Q: What does PET-OMat-S (machine-learned potential) give for ordered Sn$_{0.4}$Ge$_{0.3}$Si$_{0.3}$ (No. 44)?
A: The volume per atom is 27.4 Å3/atom.